Calculated properties

Ge solute at the (10-11)[1-210] symmetrical tilt grain boundary in hcp Ru, one solute atom per 0.66 nm² by DFT-r2SCAN (remark: not checked against measurements) => free-surface segregation energy, ΔE_seg^FS, relative to substitutional solute in bulk Ru, for the lowest-energy site on either fracture surface (negative = segregation favored) -2.10 eV
P at the coincidence-site interface formed by Ru(0001) and low (α) quartz SiO2(0001) with O termination, one solute atom per 0.82 nm², matched at 13:4 surface cells, rotated by 13.9°, SiO2 strained by -0.9% and -0.9% by DFT-r2SCAN (remark: not checked against measurements; an idealized interface, with no sites tried inside the SiO2; the fracture surfaces are metastable; the bare oxygen-rich face may have a lower form) => free-surface segregation energy of a solute from a substitutional site in bulk Ru to the Ru fracture surface (negative if bound) -2.62 eV
Mo at the coincidence interface of Ru(0001) with two sheets of graphene, one solute atom per 0.82 nm², matched at 13:16 surface cells, rotated by 13.9°, graphene strained by -1% and -1% by r2SCAN+rVV10 (remark: not checked against measurements; an idealized interface, with no sites tried inside the graphene) => free-surface segregation energy from a substitutional site in bulk Ru (negative if bound) (solute on the graphene fracture surface) 6.70 eV
Co at the Ru(0001)/N-terminated wurtzite AlN(000-1) coincidence interface, one solute atom per 0.76 nm², matched at 4:3 surface cells, rotated by 30°, AlN strained by 0.5% and 0.5% by DFT-r2SCAN (remark: not checked against measurements; an idealized interface, with no sites tried inside the AlN; includes a transfer of charge that parted faces wouldn't have) => free-surface segregation energy of a substitutional solute in bulk ruthenium, segregated to the AlN fracture surface (negative if bound) -1.47 eV
Ta at the coincidence boundary between Ru (0001) and TiN (001), one solute atom per 1.01 nm², matched at 16:11 surface cells, rotated by 4.3°, TiN strained by 3.1% and -0.2% by DFT-r2SCAN (remark: not checked against measurements; an idealized interface, with no sites tried inside the TiN) => free-surface segregation energy of a substitutional solute in bulk ruthenium, segregated to the TiN fracture surface (negative if bound) 4.59 eV
Ti at the coincidence interface of Ru(0001) with Al-terminated α-Al2O3(0001), one solute atom per 0.76 nm², matched at 3:1 surface cells, rotated by 30°, Al2O3 strained by -1.6% and -1.6% by DFT-r2SCAN (remark: not checked against measurements; an idealized interface, with no sites tried inside the Al2O3; the cell's two interfaces act on each other across the thin layer) => free-surface segregation energy of a solute from a substitutional site in bulk Ru to the Ru fracture surface (negative if bound) -0.46 eV
Ru(0001)/β-Si3N4(0001) CSL heterointerface containing Zr, one solute atom per 1.58 nm², matched at 25:3 surface cells, rotated by 30°, Si3N4 strained by 2.6% and 2.6% by DFT-r2SCAN (remark: not checked against measurements; an idealized interface, with no sites tried inside the Si3N4; includes a transfer of charge that parted faces wouldn't have) => free-surface segregation energy of a substitutional solute in bulk ruthenium, segregated to the Si3N4 fracture surface (negative if bound) -1.50 eV
Co-segregated Ru(0001)/TaN(0001) coincidence interface, with TaN in the WC prototype and Ta-terminated, one solute atom per 1.01 nm², matched at 16:13 surface cells, rotated by 13.9°, TaN strained by 2.2% and 2.2% by DFT-r2SCAN (remark: not checked against measurements; an idealized interface, with no sites tried inside the TaN; the host has moments that may be an artifact; the conductor would break within itself first) => free-surface segregation energy of a solute from a substitutional site in bulk Ru to the Ru fracture surface (negative if bound) -0.41 eV
Co-doped Ru(0001)/bcc Ta(110) coincidence interface, one solute atom per 0.76 nm², matched at 6:5 surface cells, rotated by 19.5°, Ta strained by 0.2% and -1.8% by DFT-r2SCAN (remark: not checked against measurements; an idealized interface, with no sites tried inside the Ta; the conductor would break within itself first) => solute energy on the Ta cleavage surface minus that on a substitutional site in bulk Ru (negative means segregation) -0.38 eV
Cl at the Ru(0001)/Si-terminated 3C-SiC(111) coincidence interface, one solute atom per 0.76 nm², matched at 4:3 surface cells, rotated by 30°, SiC strained by 1.4% and 1.4% by DFT-r2SCAN (remark: not checked against measurements; an idealized interface, with no sites tried inside the SiC; includes a transfer of charge that parted faces wouldn't have) => free-surface segregation energy of a substitutional solute in bulk ruthenium, segregated to the SiC fracture surface (negative if bound) -7.14 eV